| compound | space group | case | method | remark | result |
|---|---|---|---|---|---|
| Pd3Be | Cmcm | Fuchs–Sondheimer p = 0, no grain-boundary scattering, averaged over orientations | PBEsol + a Boltzmann size-effect model | not checked against measurements; its bulk resistivity comes from a calculation that missed its lab check | square-wire resistivity at 295 K (5 nm wide) 32.5 μΩ cm; square-wire resistivity at 295 K (10 nm wide) 19.9 μΩ cm; square-wire resistivity at 295 K (20 nm wide) 13.4 μΩ cm; square-wire resistivity at 295 K (50 nm wide) 9.52 μΩ cm |
| MoCo2B4 | Immm | single-crystalline, (001) top surface, in-plane current with I ⟂ [100], specularity parameter p = 0 at all surfaces | r2SCAN + a Boltzmann size-effect model | not checked against measurements; its bulk resistivity comes from a calculation that missed its lab check | square-wire resistivity at 295 K (5 nm wide) 26.1 μΩ cm; square-wire resistivity at 295 K (10 nm wide) 17.5 μΩ cm; square-wire resistivity at 295 K (20 nm wide) 13.1 μΩ cm |